DFT results

| crystal | symmetry | case | theory | heat of solution of the dopant [eV] | heat of solution of the dopant at saturation [eV] | change of volume by one atom of the dopant [Å³] | binding energy of the dopant with a vacancy [eV] |
|---|---|---|---|---|---|---|---|
| Hf15NbGe16 | Cm | dilute Nb solute | DFT-LDA | -0.41 | 0.79 | -2.7 | 0.25 |
| Y16AlSi11 | P-4, No. 81 | dilute Al dopant | DFT-LDA | -0.10 | 0.62 | 4.4 | 0.14 |